First-principles data

Formula & Symmetry & Case & Functional & Remark & Result & experiment \\
\hline
Ga2InAlSb4 & Pm, #6 & biaxially strained by -1.6% in the (001) plane & PBE & - & E_strain 4.792 meV/atom & - \\
Ba3HfSn2O9 & P4/mmm & -3% biaxial strain in the (001) plane, other dimensions held & r²SCAN & - & E_strain 36.90 meV/atom; mean biaxial stress (tension positive) -14.53 GPa & - \\
TiCaO2Te & P3m1, #156 & - & SevenNet-0 (machine-learned potential) & - & lowest optical phonon frequency at Γ (imaginary shown as negative) -62.71 cm⁻¹ & - \\
Pt4TaS10 & C2/m, #12 & biaxially strained by -2% in the (100) plane & PBE+D3(BJ) & - & E_strain 5.767 meV/atom; mean biaxial stress (tension positive) -2.516 GPa & - \\
STO & R3m, #160 & - & PBE & - & lowest optical phonon frequency at Γ (imaginary shown as negative) 107.3 cm⁻¹; mean high-frequency relative permittivity 5.883; directionally averaged long-wavelength refractive index 2.425 & SrTiO3 (Pm-3m): electronic permittivity = 6.1 (from refractive index squared); SrTiO3 (cubic, Pm-3m): refractive index = 2.409 (at 589 nm, synthetic) \\
MoZr2HfF12 & R-3m, #166 & - & PBE & doubtful: it includes the strain energy of another functional's geometry & formation energy per atom -3.03 eV per atom & - \\
γ-diindium triselenide & - & - & PBE & doubtful: it includes the strain energy of another functional's geometry & formation energy per atom -0.51 eV per atom & In2Se3 (phase not stated): formation enthalpy = -82 kcal/mol, or -0.711 eV/atom (298 K) \\
chalcopyrite silver thiogallate & I-42d, #122 & pressure: 1 GPa & PBEsol & - & a-axis lattice constant 5.630 Å; c 10.44 Å; crystallographic density Dx 4.853 g/cc; mean nearest-neighbor separation 2.332 Å; shortest Ag–X distance (X in the first shell) 2.488 Å; distance from silver to the furthest atom in its first coordination sphere 2.488 Å & AgGaS2 (I-42d) at ambient pressure: a = 5.742, c = 10.26 Å (single crystal), density = 4.7 g/cm³ \\
P-gold monobromide & - & uniaxial strain ε = -4.5% along [100] & vdW-DF-cx & - & theoretical Eg 1.41 eV & - \\
MnCoPd3Ni3 & P-4m2 & - & r²SCAN & - & density of states within about 0.2 eV of the Fermi energy 0.678 states/eV per atom; spin polarization near the Fermi level -63.39 %; maximum local spin moment 3.989 μ_B & - \\
SnZrPb2O6 & R3m, #160 & biaxially strained by +1.6% in the (0001) plane & PBE & - & reciprocal of the direction-averaged inverse hole effective mass 0.874 m_e & - \\
Ta3Nb3C2N4 & Pm & -1% biaxial strain in the (010) plane & PET-OMat-S (machine-learned potential) & - & E_strain 4.653 meV/atom; mean biaxial stress (tension positive) -6.229 GPa & - \\
CeRbOSe & Pmm2, #25 & biaxially strained by +3.6% in the (001) plane & PBEsol & - & average volume per atom 31.1 Å^3/atom & - \\
FeB-type TiSi & Pnma & +1.5% biaxial strain in the (010) plane & MACE-MPA-0 (machine-learned potential) & - & E_strain 5.089 meV/atom; mean biaxial stress (tension positive) 3.573 GPa & - \\
NbSeTe & P3m1, #156 & biaxially strained by -1.2% in the (0001) plane & LDA & - & density of states within about 0.4 eV of the Fermi energy 0.763 states/eV per atom & - \\
Sn3Sb4 & I-43d & at 3 GPa & SevenNet-l3i5 (machine-learned potential) & - & enthalpy relative to the P63/m phase -16.98 meV/atom & - \\
CaSrO2 & P4/mmm, #123 & - & r²SCAN & - & ΘD (elastic) 529.0 K & - \\
germanium monotelluride & - & isolated sheet & PBEsol & - & lowest optical phonon frequency at Γ (imaginary shown as negative) 52.28 cm⁻¹ & - \\
molybdenum diselenide & - & isolated sheet & LDA & doubtful & density of states within about 0.2 eV of the Fermi energy 0.479 states/eV per atom & - \\
Os2HfMgC4 & P4mm, #99 & - & PET-OMat-S (machine-learned potential) & - & lowest optical phonon frequency at Γ (imaginary shown as negative) 52.03 cm⁻¹ & - \\
AlIn2YO6 & R3, #146 & in the ScIn2AlO6 lattice & LDA & doubtful & reciprocal of the direction-averaged inverse hole effective mass 3.266 m_e & - \\
AlGaSc2N4 & Pmm2, #25 & - & mBJ & - & effective mass of electrons 0.94 m_e & - \\
silver arsenide & P6_3cm, #185 & biaxially strained by +4.5% in the (0001) plane & PBEsol & - & average volume per atom 18.6 Å^3/atom & - \\
CdMnC2O6 & R-3, #148 & in the MnFeC2O6 lattice & optB88-vdW+U & - & net spin moment 0.50 Bohr magnetons per atom & - \\